Relaxed structures from a DFT study of Ru on Si's site at the 30° Shockley partial in Si (Fd-3m)

They can include metastable forms and reference structures, such as a clean host or a free molecule. Learned potentials proposed many of the starting structures, and made any amorphous part.

The defect in the dipole's cell (RuSi575, charge -1), relaxed in r2SCAN:
576
Lattice="20.5541 -18.8822 0.9265 19.5229 18.8822 -0.7957 0 0 15.3992" pbc="T T T"
Si 11.99 9.029 -0.321
Si 27.569 9.816 -0.26
Si 16.497 5.888 -0.155
Si 25.381 6.67 -0.179
Si 25.362 9.018 -0.186
Si 14.229 9.813 -0.207
Si 14.254 12.182 -0.185
Si 16.551 3.532 -0.087
Si 23.234 3.53 -0.071
Si 23.171 5.882 -0.129
Si 18.723 6.667 -0.128
Si 18.704 9.024 -0.143
Si 20.928 9.806 -0.137
Si 20.937 12.162 -0.108
Si 23.158 12.947 -0.132
Si 16.497 12.954 -0.12
Si 23.193 15.303 -0.064
Si 21.024 2.74 -0.048
Si 16.555 15.313 -0.046
Si 18.799 16.106 -0.019
Si 12.384 -0.415 0.146
Si 18.917 -0.399 0.082
Si 14.555 0.387 0.072
Si 21.12 0.386 0.061
Si 12.428 -2.782 0.272
Si 25.76 -2.743 0.253
Si 28.088 -6.66 0.402
Si 10.29 -6.038 0.439
Si 10.288 -3.729 0.441
Si 30.324 -3.441 0.441
Si 30.321 -5.833 0.502
Si 8.051 -6.733 0.56
Si 5.878 -2.776 0.674
Si 32.592 -2.706 0.822
Si 5.954 -0.395 0.852
Si 3.789 0.407 0.942
Si 39.548 -0.408 1.067
Si 37.357 0.397 1.118
Si 4.067 2.761 1.165
Si 6.336 3.527 1.246
Si 32.804 -0.36 1.278
Si 6.38 5.892 1.321
Si 33.125 3.611 1.421
Si 33.137 5.948 1.477
Si 8.629 6.648 1.518
Si 30.906 2.901 1.644
Si 28.704 6.695 1.614
Si 28.693 9.041 1.638
Si 10.875 9.842 1.577
Si 9.19 -0.627 1.722
Si 10.952 2.692 1.68
Si 13.135 5.878 1.678
Si 26.503 5.896 1.733
Si 15.353 9.032 1.731
Si 24.253 9.797 1.748
Si 13.176 3.516 1.761
Si 26.576 3.55 1.785
Si 19.841 5.88 1.806
Si 15.365 6.669 1.754
Si 22.058 6.663 1.796
Si 22.036 9.016 1.784
Si 17.586 9.81 1.779
Si 24.254 12.146 1.775
Si 17.603 12.17 1.808
Si 19.834 12.953 1.826
Si 28.819 -0.374 1.942
Si 24.478 0.391 1.936
Si 17.68 2.742 1.86
Si 24.367 2.745 1.854
Si 19.898 3.526 1.865
Si 19.885 15.31 1.899
Si 22.111 16.105 1.884
Si 15.6 -0.403 2.045
Si 22.273 -0.4 1.976
Si 11.25 0.366 2.042
Si 17.805 0.39 2.005
Si 17.966 -16.116 2.092
Si 20.192 -15.321 2.078
Si 20.182 -3.537 2.117
Si 15.73 -2.757 2.134
Si 22.399 -2.753 2.12
Si 20.243 -12.964 2.152
Si 15.825 -12.157 2.203
Si 22.473 -12.18 2.17
Si 15.825 -9.809 2.232
Si 22.49 -9.821 2.2
Si 18.042 -9.027 2.196
Si 24.723 -9.042 2.247
Si 18.02 -6.675 2.185
Si 24.712 -6.679 2.225
Si 13.574 -5.91 2.248
Si 20.238 -5.891 2.175
Si 13.532 -3.557 2.198
Si 26.903 -3.525 2.218
Si 26.942 -5.888 2.301
Si 9.173 -2.887 2.332
Si 29.126 -2.698 2.299
Si 30.863 0.645 2.263
Si 29.201 -9.852 2.401
Si 11.388 -9.071 2.35
Si 11.378 -6.732 2.375
Si 31.447 -6.657 2.46
Si 6.943 -5.96 2.502
Si 6.963 -3.621 2.549
Si 33.694 -5.897 2.656
Si 33.737 -3.53 2.73
Si 7.259 0.362 2.701
Si 36.008 -2.771 2.813
Si 2.716 -0.408 2.86
Si 0.525 0.397 2.911
Si 36.281 -0.417 3.035
Si 34.117 0.389 3.126
Si 7.481 2.703 3.154
Si 34.202 2.767 3.298
Si 32.016 6.685 3.421
Si 9.752 3.432 3.537
Si 9.755 5.824 3.476
Si 29.777 5.933 3.546
Si 11.99 9.031 3.53
Ru 29.814 3.649 3.553
Si 11.989 6.65 3.576
Si 14.228 9.818 3.645
Si 27.583 9.804 3.584
Si 14.318 2.733 3.727
Si 27.687 2.762 3.715
Si 16.492 5.884 3.695
Si 23.181 5.882 3.718
Si 18.718 6.665 3.722
Si 25.393 6.671 3.668
Si 18.703 9.023 3.706
Si 25.368 9.021 3.662
Si 20.928 9.807 3.711
Si 14.248 12.188 3.668
Si 20.943 12.164 3.74
Si 23.166 12.949 3.715
Si 16.491 12.956 3.736
Si 27.68 0.391 3.838
Si 21.03 2.741 3.797
Si 16.544 3.525 3.764
Si 23.24 3.528 3.771
Si 16.543 15.316 3.813
Si 23.215 15.307 3.78
Si 18.784 16.106 3.838
Si 18.956 -0.398 3.921
Si 25.509 -0.408 3.911
Si 21.161 0.388 3.899
Si 21.276 -16.117 3.996
Si 16.885 -15.313 4.04
Si 23.52 -15.324 4.023
Si 19.06 -2.753 4.032
Si 14.444 0.384 3.953
Si 16.918 -12.957 4.111
Si 23.579 -12.965 4.098
Si 19.139 -12.173 4.086
Si 19.149 -9.817 4.117
Si 21.373 -9.036 4.122
Si 21.353 -6.68 4.108
Si 16.905 -5.898 4.111
Si 23.579 -5.901 4.135
Si 16.852 -3.544 4.058
Si 23.524 -3.546 4.068
Si 12.42 -2.778 4.128
Si 25.744 -2.752 4.106
Si 12.231 -0.432 4.051
Si 25.822 -12.19 4.164
Si 12.501 -9.854 4.245
Si 25.847 -9.822 4.186
Si 14.709 -9.041 4.167
Si 14.694 -6.689 4.16
Si 28.086 -9.039 4.299
Si 28.091 -6.659 4.251
Si 10.247 -5.919 4.295
Si 30.328 -5.838 4.348
Si 10.229 -3.557 4.304
Si 30.339 -3.449 4.284
Si 8.048 -6.73 4.409
Si 5.919 -2.795 4.516
Si 6.133 -0.433 4.639
Si 32.619 -2.721 4.65
Si 3.925 0.389 4.746
Si 30.907 0.639 4.724
Si 32.967 -0.383 5.023
Si 39.489 -0.407 4.955
Si 37.295 0.397 5.018
Si 4.086 2.753 5.004
Si 6.35 3.517 5.079
Si 33.141 3.623 5.238
Si 6.389 5.886 5.162
Si 33.142 5.956 5.324
Si 30.932 2.888 5.389
Si 8.634 6.646 5.363
Si 10.874 9.844 5.428
Si 10.925 2.678 5.546
Si 13.126 5.868 5.531
Si 28.695 6.701 5.502
Si 28.69 9.045 5.499
Si 13.16 3.501 5.616
Si 26.55 3.546 5.634
Si 26.496 5.896 5.593
Si 15.359 6.662 5.604
Si 22.059 6.663 5.641
Si 15.352 9.026 5.579
Si 22.035 9.015 5.632
Si 17.586 9.806 5.627
Si 24.251 9.795 5.597
Si 24.249 12.144 5.628
Si 28.969 -0.357 5.688
Si 17.685 2.744 5.705
Si 24.346 2.744 5.706
Si 19.901 3.527 5.71
Si 19.842 5.881 5.652
Si 17.607 12.165 5.654
Si 19.838 12.952 5.672
Si 19.892 15.309 5.741
Si 22.121 16.106 5.724
Si 15.634 -0.404 5.85
Si 17.829 0.391 5.826
Si 24.442 0.392 5.833
Si 20.182 -15.32 5.936
Si 22.246 -0.403 5.855
Si 17.953 -16.116 5.953
Si 20.238 -12.962 6.005
Si 22.468 -12.176 6.023
Si 18.042 -9.026 6.047
Si 18.018 -6.674 6.038
Si 20.235 -5.893 6.027
Si 13.538 -3.56 6.046
Si 20.178 -3.538 5.97
Si 15.736 -2.758 5.975
Si 22.394 -2.755 5.974
Si 11.095 0.346 5.992
Si 15.829 -12.153 6.05
Si 15.826 -9.806 6.082
Si 22.49 -9.816 6.051
Si 24.724 -9.036 6.099
Si 24.717 -6.672 6.075
Si 13.579 -5.913 6.089
Si 26.951 -5.878 6.148
Si 26.917 -3.511 6.064
Si 29.152 -2.686 6.132
Si 29.202 -9.853 6.25
Si 11.388 -9.076 6.173
Si 11.382 -6.737 6.174
Si 31.442 -6.655 6.314
Si 9.146 -2.876 6.309
Si 6.937 -5.963 6.355
Si 6.945 -3.625 6.427
Si 33.686 -5.891 6.512
Si 33.724 -3.52 6.594
Si 35.989 -2.762 6.673
Si 2.777 -0.407 6.657
Si 0.584 0.397 6.72
Si 7.094 0.391 6.654
Si 36.147 -0.398 6.929
Si 9.146 -0.623 6.964
Si 33.938 0.425 7.038
Si 7.452 2.721 7.024
Si 34.152 2.785 7.162
Si 9.747 5.829 7.33
Si 32.029 6.717 7.272
Si 9.736 3.441 7.394
Si 29.842 3.564 7.392
Si 29.827 5.917 7.392
Si 11.985 6.65 7.427
Si 11.991 9.03 7.378
Si 27.568 9.817 7.431
Si 16.497 5.889 7.544
Si 25.379 6.67 7.52
Si 25.361 9.018 7.512
Si 14.229 9.814 7.491
Si 14.254 12.182 7.512
Si 27.842 0.423 7.632
Si 14.332 2.734 7.573
Si 21.018 2.74 7.649
Si 27.658 2.768 7.556
Si 16.551 3.532 7.612
Si 23.226 3.531 7.624
Si 23.169 5.882 7.57
Si 18.723 6.668 7.571
Si 18.704 9.025 7.556
Si 20.928 9.806 7.561
Si 20.937 12.163 7.591
Si 23.158 12.947 7.567
Si 16.497 12.954 7.579
Si 23.193 15.303 7.634
Si 25.631 -0.394 7.73
Si 16.555 15.314 7.653
Si 18.799 16.106 7.681
Si 21.29 -16.117 7.839
Si 12.383 -0.415 7.845
Si 18.915 -0.4 7.782
Si 14.555 0.387 7.771
Si 21.119 0.386 7.761
Si 16.858 -15.316 7.895
Si 23.531 -15.326 7.863
Si 23.584 -12.966 7.941
Si 19.134 -12.175 7.938
Si 16.845 -3.54 7.91
Si 23.534 -3.536 7.916
Si 19.053 -2.752 7.884
Si 16.91 -12.959 7.963
Si 25.827 -12.196 8.008
Si 19.148 -9.818 7.967
Si 25.848 -9.826 8.033
Si 14.71 -9.034 8.018
Si 21.373 -9.034 7.973
Si 14.687 -6.684 8.013
Si 21.358 -6.677 7.957
Si 16.898 -5.893 7.962
Si 23.585 -5.894 7.984
Si 12.427 -2.782 7.971
Si 25.759 -2.744 7.953
Si 12.496 -9.819 8.096
Si 28.086 -9.04 8.148
Si 28.088 -6.66 8.102
Si 10.29 -6.038 8.136
Si 10.288 -3.729 8.139
Si 30.324 -3.441 8.14
Si 30.321 -5.833 8.201
Si 8.05 -6.732 8.254
Si 5.878 -2.776 8.372
Si 32.594 -2.712 8.523
Si 5.954 -0.395 8.551
Si 3.789 0.407 8.641
Si 39.548 -0.408 8.765
Si 37.357 0.397 8.815
Si 4.067 2.761 8.864
Si 6.336 3.527 8.945
Si 32.816 -0.371 8.978
Si 6.38 5.892 9.021
Si 33.112 3.612 9.13
Si 33.134 5.95 9.178
Si 8.629 6.648 9.218
Si 28.697 6.724 9.311
Si 28.687 9.06 9.333
Si 10.875 9.842 9.276
Si 9.19 -0.627 9.42
Si 10.953 2.692 9.38
Si 30.905 2.879 9.357
Si 13.135 5.879 9.377
Si 26.502 5.898 9.433
Si 15.353 9.032 9.43
Si 24.252 9.798 9.447
Si 24.346 2.746 9.549
Si 13.176 3.516 9.461
Si 26.544 3.546 9.484
Si 19.839 5.881 9.505
Si 15.365 6.67 9.453
Si 22.056 6.664 9.496
Si 22.036 9.017 9.483
Si 17.587 9.81 9.478
Si 24.254 12.147 9.474
Si 17.604 12.17 9.507
Si 19.834 12.953 9.526
Si 28.825 -0.377 9.638
Si 24.475 0.393 9.638
Si 17.679 2.743 9.559
Si 19.896 3.527 9.564
Si 19.885 15.31 9.599
Si 22.112 16.105 9.583
Si 15.6 -0.402 9.744
Si 22.271 -0.401 9.676
Si 11.25 0.366 9.742
Si 17.805 0.391 9.705
Si 17.962 -16.116 9.792
Si 20.189 -15.321 9.777
Si 20.182 -3.537 9.817
Si 15.731 -2.756 9.834
Si 22.399 -2.753 9.821
Si 20.242 -12.964 9.852
Si 15.823 -12.157 9.904
Si 22.473 -12.181 9.87
Si 15.825 -9.808 9.932
Si 22.49 -9.821 9.9
Si 18.042 -9.027 9.896
Si 24.722 -9.042 9.947
Si 18.02 -6.675 9.884
Si 24.711 -6.679 9.925
Si 13.575 -5.907 9.947
Si 20.237 -5.891 9.874
Si 13.532 -3.554 9.897
Si 26.901 -3.526 9.918
Si 11.388 -9.064 10.049
Si 26.941 -5.889 10.001
Si 9.173 -2.887 10.031
Si 29.124 -2.702 9.999
Si 30.885 0.616 9.959
Si 29.201 -9.852 10.101
Si 11.378 -6.727 10.073
Si 31.447 -6.657 10.159
Si 6.943 -5.96 10.199
Si 6.963 -3.621 10.247
Si 33.696 -5.902 10.355
Si 33.74 -3.537 10.43
Si 7.258 0.362 10.4
Si 36.009 -2.772 10.512
Si 2.716 -0.408 10.56
Si 0.525 0.397 10.61
Si 36.286 -0.418 10.734
Si 34.122 0.384 10.826
Si 7.482 2.703 10.853
Si 34.199 2.765 11.003
Si 32.028 6.718 11.123
Si 9.752 3.432 11.237
Si 29.786 3.722 11.242
Si 9.755 5.823 11.176
Si 29.787 6.029 11.243
Si 11.99 9.031 11.229
Si 11.989 6.65 11.276
Si 14.228 9.816 11.345
Si 27.58 9.813 11.285
Si 14.319 2.734 11.427
Si 27.649 2.772 11.409
Si 16.492 5.884 11.395
Si 23.179 5.883 11.418
Si 18.718 6.666 11.422
Si 25.39 6.674 11.368
Si 18.703 9.023 11.405
Si 25.367 9.024 11.362
Si 20.928 9.807 11.411
Si 14.248 12.186 11.369
Si 20.943 12.164 11.439
Si 23.167 12.949 11.415
Si 16.491 12.956 11.436
Si 27.694 0.404 11.535
Si 21.025 2.742 11.497
Si 16.545 3.526 11.465
Si 23.232 3.53 11.472
Si 16.544 15.315 11.514
Si 23.215 15.307 11.48
Si 18.785 16.106 11.537
Si 18.957 -0.397 11.621
Si 25.522 -0.398 11.609
Si 21.161 0.389 11.599
Si 21.276 -16.117 11.694
Si 16.884 -15.314 11.741
Si 23.52 -15.324 11.722
Si 19.061 -2.751 11.731
Si 14.444 0.385 11.652
Si 16.919 -12.958 11.81
Si 23.579 -12.965 11.797
Si 19.14 -12.173 11.786
Si 19.149 -9.817 11.817
Si 21.373 -9.035 11.822
Si 21.354 -6.678 11.808
Si 16.908 -5.893 11.81
Si 23.58 -5.899 11.835
Si 16.854 -3.541 11.758
Si 23.527 -3.542 11.767
Si 12.421 -2.776 11.828
Si 25.746 -2.744 11.806
Si 12.232 -0.431 11.751
Si 25.822 -12.19 11.863
Si 12.51 -9.833 11.945
Si 25.846 -9.822 11.885
Si 14.716 -9.029 11.867
Si 14.697 -6.681 11.86
Si 28.086 -9.04 11.999
Si 28.092 -6.66 11.951
Si 10.247 -5.916 11.995
Si 30.329 -5.839 12.047
Si 10.229 -3.555 12.004
Si 30.34 -3.452 11.984
Si 8.046 -6.724 12.108
Si 5.92 -2.797 12.216
Si 6.134 -0.434 12.339
Si 32.624 -2.732 12.352
Si 3.925 0.388 12.446
Si 30.93 0.613 12.415
Si 32.982 -0.402 12.724
Si 39.49 -0.408 12.656
Si 37.297 0.396 12.719
Si 4.086 2.753 12.703
Si 6.35 3.517 12.779
Si 33.135 3.616 12.948
Si 6.389 5.885 12.862
Si 33.142 5.953 13.023
Si 30.935 2.867 13.065
Si 8.634 6.646 13.063
Si 10.874 9.843 13.128
Si 10.925 2.678 13.246
Si 13.126 5.868 13.23
Si 28.694 6.726 13.203
Si 28.687 9.061 13.204
Si 13.161 3.501 13.316
Si 26.54 3.548 13.334
Si 26.498 5.9 13.29
Si 15.359 6.662 13.304
Si 22.059 6.663 13.342
Si 15.352 9.026 13.279
Si 22.035 9.015 13.332
Si 17.586 9.805 13.327
Si 24.251 9.796 13.298
Si 24.249 12.144 13.328
Si 28.982 -0.356 13.389
Si 17.686 2.745 13.407
Si 24.343 2.747 13.406
Si 19.902 3.528 13.413
Si 19.842 5.882 13.353
Si 17.608 12.165 13.354
Si 19.838 12.951 13.372
Si 19.893 15.309 13.441
Si 22.122 16.105 13.424
Si 15.634 -0.403 13.55
Si 17.83 0.392 13.526
Si 24.443 0.393 13.531
Si 20.185 -15.32 13.634
Si 22.248 -0.402 13.554
Si 17.957 -16.117 13.65
Si 20.239 -12.962 13.704
Si 15.829 -12.154 13.749
Si 22.469 -12.176 13.722
Si 18.043 -9.026 13.747
Si 18.019 -6.674 13.738
Si 20.236 -5.892 13.727
Si 13.539 -3.558 13.746
Si 20.179 -3.538 13.669
Si 15.736 -2.756 13.675
Si 22.395 -2.755 13.674
Si 11.095 0.346 13.692
Si 15.827 -9.806 13.782
Si 22.491 -9.816 13.751
Si 24.724 -9.035 13.798
Si 24.718 -6.672 13.774
Si 13.58 -5.91 13.789
Si 26.951 -5.878 13.847
Si 26.917 -3.511 13.763
Si 29.152 -2.688 13.832
Si 29.202 -9.854 13.949
Si 11.389 -9.068 13.875
Si 11.382 -6.731 13.875
Si 31.442 -6.656 14.014
Si 9.146 -2.876 14.01
Si 6.937 -5.963 14.058
Si 6.946 -3.626 14.129
Si 33.687 -5.895 14.215
Si 33.725 -3.525 14.297
Si 35.989 -2.764 14.373
Si 2.777 -0.407 14.357
Si 0.584 0.397 14.421
Si 7.094 0.39 14.354
Si 36.149 -0.4 14.631
Si 9.146 -0.623 14.665
Si 33.941 0.421 14.74
Si 7.452 2.721 14.723
Si 34.165 2.783 14.854
Si 9.747 5.829 15.03
Si 32.031 6.716 14.97
Si 9.736 3.441 15.093
Si 29.849 3.558 15.066
Si 29.829 5.913 15.079
Si 11.985 6.65 15.127
Si 27.663 2.77 15.247
Si 27.846 0.424 15.329
Si 14.332 2.734 15.273
Si 25.634 -0.394 15.428
Si 21.292 -16.117 15.538
Si 16.867 -15.316 15.594
Si 23.532 -15.326 15.562
Si 23.585 -12.967 15.641
Si 19.135 -12.175 15.637
Si 16.846 -3.54 15.61
Si 23.535 -3.536 15.615
Si 19.053 -2.752 15.583
Si 16.913 -12.959 15.662
Si 25.828 -12.196 15.707
Si 19.149 -9.817 15.667
Si 25.848 -9.826 15.732
Si 14.71 -9.034 15.717
Si 21.374 -9.034 15.673
Si 14.687 -6.684 15.713
Si 21.359 -6.676 15.657
Si 16.898 -5.893 15.662
Si 23.585 -5.894 15.684
Si 12.496 -9.82 15.795
Si 28.086 -9.041 15.848
